Simulation summary

Li2SnGeSe3S in Cm / SevenNet-l3i5 (machine-learned potential) / VRH shear modulus G 10.46 GPa / Hill-averaged Young's modulus 26.83 GPa / highest Gamma-point phonon wavenumber of the calculated cell 330.8 1/cm / Voigt-Reuss-Hill Poisson ratio ν$_{VRH}$ 0.282 / longitudinal acoustic velocity (polycrystalline average) 2.962 km/s / transverse elastic wave velocity in the polycrystal 1.632 km/s
InGaPSb in P2221 / PET-OMAD-S (machine-learned potential) / VRH shear modulus G 26.52 GPa / Hill-averaged Young's modulus 68.67 GPa / Voigt-Reuss-Hill Poisson ratio ν$_{VRH}$ 0.295 / empirically estimated Vickers hardness 4.004 GPa / longitudinal acoustic velocity (polycrystalline average) 4.176 km/s / transverse elastic wave velocity in the polycrystal 2.252 km/s
La3In2Si in P-3m1 / MACE-MPA-0 (machine-learned potential) / VRH shear modulus G 16.51 GPa / Hill-averaged Young's modulus 44.95 GPa / elastic stiffness coefficient c$_{11}$ 77.86 GPa / elastic stiffness coefficient c$_{12}$ 51.62 GPa / elastic stiffness coefficient c$_{13}$ 29.39 GPa / elastic stiffness coefficient c$_{33}$ 109.4 GPa
Zr2Ti3Al in R-3m / SevenNet-0 (machine-learned potential) / VRH shear modulus G 14.33 GPa / Hill-averaged Young's modulus 40.97 GPa / elastic stiffness coefficient c$_{11}$ 117.2 GPa / elastic stiffness coefficient c$_{12}$ 96.04 GPa / elastic stiffness coefficient c$_{13}$ 84.56 GPa / elastic stiffness coefficient c$_{33}$ 116.4 GPa
Mo$_{2}$TaN$_{3}$ in Amm2, no. 38 / PET-OMAD-S (machine-learned potential) / VRH shear modulus G 156.4 GPa / Hill-averaged Young's modulus 404.8 GPa / Voigt-Reuss-Hill Poisson ratio ν$_{VRH}$ 0.294 / longitudinal acoustic velocity (polycrystalline average) 6.885 km/s / transverse elastic wave velocity in the polycrystal 3.718 km/s / Debye temperature derived from elastic moduli 570.7 K
GaAl3P3Sb in Pmm2 / PET-OMAD-S (machine-learned potential) / VRH shear modulus G 35.84 GPa / Hill-averaged Young's modulus 92.26 GPa / Voigt-Reuss-Hill Poisson ratio ν$_{VRH}$ 0.287 / empirically estimated Vickers hardness 5.412 GPa / longitudinal acoustic velocity (polycrystalline average) 5.938 km/s / transverse elastic wave velocity in the polycrystal 3.245 km/s
Ca$_{4}$PoTe$_{3}$ in Pm$\bar{3}$m, no. 221 / PET-MAD-S 1.6 (machine-learned potential) / VRH shear modulus G 26.05 GPa / Hill-averaged Young's modulus 64.18 GPa / highest Gamma-point phonon wavenumber of the calculated cell 166.2 1/cm / mixing energy relative to CaPo and CaTe in the Fm$\bar{3}$m structure 3.055 meV/atom / Voigt-Reuss-Hill Poisson ratio ν$_{VRH}$ 0.232 / longitudinal acoustic velocity (polycrystalline average) 3.975 km/s
Al2NP in Pmn21 / DFT-PBEsol / VRH shear modulus G 52.24 GPa / Hill-averaged Young's modulus 136.8 GPa / Voigt-Reuss-Hill Poisson ratio ν$_{VRH}$ 0.309 / empirically estimated Vickers hardness 7.888 GPa / longitudinal acoustic velocity (polycrystalline average) 8.193 km/s